First-principles data

- Zr5Ge3 on top of α-Ga2O3(0001): r2SCAN with HSE06 band edges (remark: this method failed its lab check) electron barrier 0.11 eV, hole barrier 4.51 eV
- HfNI/HfSSe van der Waals heterostructure: r2SCAN+rVV10 with HSE06 band edges (remark: this method failed a lab check: barrier for holes) hole barrier from the lower sheet into the upper -0.956 eV
- F-43m BN(110) on P212121 Ag2SiO3(011): r2SCAN+rVV10 work of separation 1.28 J/m², shortest distance across 1.53 Å, interface dipole 1.98 eV
- orthorhombic PtSi(100)/cubic GaSb(110): r2SCAN+rVV10 (remark: this method failed a lab check: work of separation) work of separation 1.56 J/m²
- amorphous Dy0.6Al0.4O0.91N0.39/MoSe2 monolayer: dielectric-dependent PBE0 (remark: a learned potential made the glass; this method failed its lab check; 4f levels left out) calculated insulator gap 4.103 eV
- cubic YN(100)/TiO2(100) [P4_2/mnm] stack: r2SCAN+rVV10 with HSE06 band edges valence offset (film less substrate) 2.87 eV, conduction offset (film less substrate) 0.56 eV
- TiC(100)–BiOCl monolayer interface: r2SCAN+rVV10 unrelaxed work of separation 0.321 J/m², spacing 3.172 Å, work function of the contact 4.630 eV, change of vacuum level on adding the sheet -0.068 eV
- cubic PrCd(111) on top of TiO2(101) [P4_2/mnm]: r2SCAN+rVV10 with HSE06 band edges (remark: this method failed a lab check: a barrier's change between two metals on one substrate; 4f levels left out) electron barrier 0.44 eV, hole barrier 2.93 eV
- amorphous HfSiO4 with a Ti3Fe metal gate: DFT (r2SCAN) (remark: a learned potential made the glass; this method failed a lab check: effective work function on HfO₂) effective work function 3.817 eV
- cubic LaPb3(100)/rhombohedral Al2O3(01-12): r2SCAN+rVV10 shortest distance across 2.59 Å, interface dipole 0.17 eV
- TiN(001) coating on HfN(001): r2SCAN+rVV10 work of separation 1.61 J/m², work of adhesion (at most twice the metal's surface energy) 1.61 J/m², contact angle 96 degrees, spacing 2.49 Å
- Al in place of Si at the interface of SiO2 on Si(111), graded model, 1.95×10¹⁴ per cm²: hybrid DFT (HSE06) (remark: a nearly equal site gives another shift; energies inside the insulator are largely the cost of charging the slab; a lone dopant may differ; an idealized interface; this method failed its lab check) energy relative to the main interface site (in place of Si, in the interior of Si) 1.01 eV, energy relative to the main interface site (in place of Si, in the first atomic layer of Si) 0.00 eV